amorphous Al2O3, reaction Al-O + H2S → Al-SH + H-O of one molecule with one Al-O bond, at one 1.88 Å bond picked for a low transition state and for a low product, with the attacked Al bonded to 5 O, and the leaving O to 3 Al at angles of 94° and 131° to the bond by PBE0-D3(BJ) on r2SCAN+rVV10 geometries (remark: the same calculation in r2SCAN+rVV10 missed its lab check on reaction energies; a learned potential made the glass; other bonds change too; the search is unsure in glasses with a metal; the attacked bond doesn't fully break) -> energy of the product minus that of the free molecule plus the empty glass -0.20 eV